Formula	Space group	Theory	Result
Mg<sub>3</sub>HgCl<sub>8</sub>	R-3m	r²SCAN+rVV10	Bader partial charge averaged over Mg sites 1.74 e; Bader partial charge averaged over Hg sites 0.94 e; Bader partial charge averaged over Cl sites -0.77 e
Ta<sub>4</sub>GaSi	P4/mcc	r²SCAN	Bader partial charge averaged over Ta sites 0.64 e; Bader partial charge averaged over Ga sites -1.14 e; Bader partial charge averaged over Si sites -1.41 e